Computed values

With HSE06, we obtain for the (100) tetragonal YRu2GeSi surface [I4mm, No. 107] (8.3-Å-thick slab) (remark: doubtful: it includes the strain energy of another functional's geometry) a surface energy of 2.32 J/m^2.

With r²SCAN-L, we obtain for K at the Eu position (K_Eu) in cubic EuPt4In [F-43m, No. 216] (site fraction 1/4) a density of states N(E) averaged over approximately EF ± 0.4 eV of 1.222 states/eV per atom, an electron spin polarization in an energy window around EF of 69.29 %, a M_tot per cell of 19.89 μB and a largest atomic spin magnetic moment of 6.384 μB.